Computed values

We ran scalar-relativistic CCSD(T) on a free pair of neutral sulfur and rubidium atoms (lowest electronic state found, relative to the separate atoms) (remark: not checked against measurements) and found that its interatomic potential at 0.2 Å is 10961.9 eV, its interatomic potential at 0.25 Å is 6726.5 eV, its interatomic potential at 0.3 Å is 4380.1 eV, its interatomic potential at 0.35 Å is 3016.3 eV, its interatomic potential at 0.4 Å is 2178.1 eV and its interatomic potential at 0.45 Å is 1609.8 eV.

We ran r²SCAN on HSE06 geometries on the hydrogen–titanium complex (H_i–Ti_Hf) in monoclinic HfO2 (charge 0, spin 1/2, about C1 symmetry, nucleus: Hf with 7 O at 2.06 to 2.25 Å, 3.32 Å from the atom with the most spin) and found that its spin density integrated over the atom's Voronoi cell is 0.006 electrons.

When the gas-phase reaction Cu(NEtMe) → Cu(NHMe) + C2H4 is calculated with transition-state theory on CCSD(T)//PBE0-D3(BJ) (remark: not checked against measurements), the log10 of the high-pressure-limit rate constant in s⁻¹ at 200 °C is -11.5, the log10 of the high-pressure-limit rate constant in s⁻¹ at 300 °C is -7.2 and the log10 of the high-pressure-limit rate constant in s⁻¹ at 400 °C is -4.1.

We ran optB88-vdW//r²SCAN+rVV10 on the reaction Hf(NMe2)4 → Hf(NMe2)3* + NMe2* (Hf(NMe2)4 = tetrakis(dimethylamido)hafnium) at a full inhibitor layer of trichloro(propyl)silane (bound by Si(nPr)Cl3 → SiC3H7* + 3 Cl*; 1.3 per nm²) on W(110) (clean surface) (1.48 nm² cell) (remark: not checked against measurements; the inhibitors move aside, over an unknown barrier) and found that its E(adsorbed products) − E(separated reactants) is -2.04 eV.

We ran ωB97M-V//ωB97X-D3(BJ) on the gas-phase oxidative addition Ru(dmbd)(CO)2 + CH3OH → RuH(CH3O)(dmbd)(CO)2 (dmbd: 2,3-dimethylbutadiene) (remark: this method missed its lab check on activation energies; part of the path wasn't followed, so the barrier may be higher) and found that its 298 K activation enthalpy for the singlet channel measured from the separated-reactant asymptote is 76.6 kJ/mol.

When lithium interstitial at an intrinsic-type stacking fault with (111) fault plane in Si (space group Fd-3m) (charge +1, relative to its lowest site in the bulk) is calculated with HSE06 on r²SCAN geometries (VASP) (remark: not checked against measurements), the site energy at 1.6 Å from the fault center with 6 Si neighbors is -0.129 eV.

We ran ωB97X-D3(BJ) on the reactant complex of the gas-phase abstraction Ir(MeCp)(chd) + O → Ir(cyclo[C(CH2)CHCHCHCH])(chd) + OH (triplet; chd: 1,3-cyclohexadiene) and found that its entropy minus the summed entropies of the isolated reactants, all at 1 bar and 298 K is -113.2 J/(mol K), its length of the additional Ir-O bond between the two reactants is 1.79 Å, its MBO(Ir–O) for the additional bond between reactants 1 and 2 is 1.47, its Σq_Hirshfeld (atoms of reactant 1) is 0.29 e and its Nα − Nβ on the first reactant fragment is 1.24.

When a (103)-oriented surface of Al3Ta (space group I4/mmm) (outer planes as cut: Ta/Al/Al/Al at depths of 0.0/0.6/1.1/1.7 Å, axes: 3.8 × 3.8 × 8.6 Å) is calculated with r²SCAN+rVV10//rev-vdW-DF2 (remark: not checked against measurements), the surface formation energy (at mid-range chemical potentials) is 3.3 J m-2.

We ran transition-state theory on rev-vdW-DF2//r²SCAN+rVV10 on the reaction Hf(MeCp)2Me2 → Hf(MeCp)Me2* + MeCp* (Hf(MeCp)2Me2 = dimethylbis(methylcyclopentadienyl)hafnium) on bare Pt(111) (1.07 nm² cell, gas at 10 Pa) (remark: this method missed its lab check on sticking probabilities; a higher saddle may lie on the way; a lower, reacted state exists; crowded by its periodic images; its electronic state is in doubt; the saddle may be that of another motion) and found that its Arrhenius activation energy of the reaction from the adsorbed state at 250 °C is 0.07 eV, its log10[k(250 °C)/s⁻¹] for the adsorbed precursor state reacting is 11.8, its log10 of the reverse rate constant in s⁻¹ at 250 °C is -3.5 and its log10 of the reactive uptake coefficient at 250 °C is 0.0.

When an O atom (bonded to 1 In, 1 Ga and 3 Zn; 3.44 Å from the defect) at interstitial H (charge +1; as a hydroxyl; nearest metals Ga at 2.4 Å, Zn at 2.6 Å, In at 2.6 Å, Ga at 2.7 Å and Zn at 2.9 Å) in a-In–Ga–Zn–O with cation ratio In:Ga:Zn = 1:3:2 is calculated with DFT (r2SCAN) (remark: such values missed their lab check; a learned potential made the glass), the ¹⁷O QCC (C_Q) is 1.82 MHz and the quadrupole asymmetry parameter η is 0.25.

We ran RPBE//rev-vdW-DF2 on the reaction Co(CH3NC(CH3)NCH2)(Me-amd)* → Co(Me-amd)* + CH3NC(CH3)NCH2* on Co(0001) (Me-amd: N,N'-dimethylacetamidinate) (remark: this method puts whole depositions too far uphill) and found that its reaction energy with each species adsorbed separately is -0.83 eV.

We ran LAK on r²SCAN geometries on a Ga atom (bonded to 4 O at 1.79 to 1.85 Å) in a-InGaZnO4 at a low density of 5.53 g/cm³ (defect-free, quenched sample 1) (remark: such values missed their lab check; a learned potential made the glass) and found that its ⁷¹Ga quadrupolar coupling constant C_Q is -10.6 MHz.